DFT results

Within r²SCAN+rVV10, the TaNi3 (0001) surface (space group R-3m) (6.4-Å-thick slab) is found to have a calculated VBM–CBM gap of 0.00 eV.

Au7Ag3 (space group C2/m) was studied in r²SCAN+rVV10, where its calculated VBM–CBM gap equals 0.00 eV.

Within HSE06, ScHf2Al3 (space group Imma) is found to have a calculated VBM–CBM gap of 0.00 eV.

the MnPt6Ni5 (001) surface (space group P2/m) (12.9-Å-thick slab) was studied in HSE06, where its calculated VBM–CBM gap equals 0.00 eV.

Ca4S3 (space group R-3m) was studied in HSEsol, where its calculated VBM–CBM gap equals 0.00 eV.

Within HSE06, the Sc2SiTe (10-10) surface (space group R-3m) (6.8-Å-thick slab) is found to have a calculated VBM–CBM gap of 0.00 eV.

The (110) surface of Ag8Sb (space group I4/mmm) (12.3 Å film) was studied in HSEsol, where its calculated VBM–CBM gap equals 0.00 eV.

Within rev-vdW-DF2, the LaAlSi2 (11-20) surface (space group P-3m1) (4.2-Å-thick slab) is found to have a calculated VBM–CBM gap of 0.00 eV.

Within HISS, a sheet of In2GaTeSe2 (space group Cm) (2 layers) is found to have a calculated VBM–CBM gap of 1.99 eV.

TaRuSi (space group Pnma) was studied in HSE06, where its calculated VBM–CBM gap equals 0.00 eV. In experiments on TaRuSi (oI36, Ima2), the band gap is 0 eV (a metal, no gap).

The (010) surface of Al5P2As2Sb (space group Cm) (8.0 Å film) was studied in HSE12s, where its calculated VBM–CBM gap equals 1.70 eV.

HfTiS2Se2 (space group Pm) was studied in r²SCAN+D3(BJ), where its calculated VBM–CBM gap equals 0.30 eV.

Within LDA, a sheet of lizardite (Mg3H4Si2O9) (space group P31m) (thickness 1 layer) is found to have a calculated VBM–CBM gap of 4.17 eV.

Within HSE12s, CuIrS2 (space group R-3m) is found to have a calculated VBM–CBM gap of 2.23 eV.

the MgRh2Bi4 (10-11) surface (space group R-3m) (7.7-Å-thick slab) was studied in HISS, where its calculated VBM–CBM gap equals 0.00 eV.

Within HISS, a sheet of MnCoO4 (space group C2/m) (2-layer) is found to have a calculated VBM–CBM gap of 3.36 eV.